Crystal & Space group & Case & Functional & W displacement from the ideal lattice site [Å] \\
\hline
diamond cubic Si & Fd-3m & W on Si's site, charge -1, 1 unpaired electron & r2SCAN & 0.00 \\